DFT results

Within r2SCAN, ZrPd<sub>7</sub>Sn<sub>2</sub> [I4/mmm] is found to have an average volume per atom of 17.9 Å³ per atom.
Ni<sub>2</sub>AgSi<sub>4</sub> [R-3m] was studied in r2SCAN, where its interband imaginary permittivity ε″ at 0.5 eV equals 23, its interband imaginary permittivity ε″ at 0.75 eV equals 17, its interband imaginary permittivity ε″ at 1 eV equals 14, its interband imaginary permittivity ε″ at 1.25 eV equals 15, its interband imaginary permittivity ε″ at 1.5 eV equals 14 and its interband imaginary permittivity ε″ at 2 eV equals 16.
Zn<sub>2</sub>Pt<sub>2</sub>O<sub>7</sub> [Fd-3m] was studied in r2SCAN, where its wavelength of the reflectance dip equals 560 nm and its dip reflectance equals 13 %.
Within r2SCAN+rVV10, CsHg2Cl4 [P-1] is found to have a ΔH<sub>f</sub> of -1.23 eV/atom.